* BH$_{3}$* dissociating to BH$_{2}$* + H* on Ru(10$\bar{1}$5) at 2.4 Me-amd/nm², 1.69 nm² cell, Me-amd: N,N'-dimethylacetamidinate: r2SCAN+rVV10//rev-vdW-DF2 (remark: the same calculation in rev-vdW-DF2 missed its lab check on clean surfaces' barriers; the clean surface's cell may differ in width) transition-state destabilisation relative to the clean surface, both energies referenced to the gas (positive = less stable) 0.35 eV